Simulation summary

## C3 I2 O3 Os1 (C2/m)
r2SCAN+rVV10 results
heat of formation: -0.66 eV/atom

## Nb1 Pd2 V1 (P4/mmm)
DFT-r2SCAN results
heat of formation: -0.24 eV/atom